DFT results

Formula & Symmetry & Theory & E_form [eV/atom] \\
\hline
IrRhZnSi & F-43m & HSE06 & -0.70 \\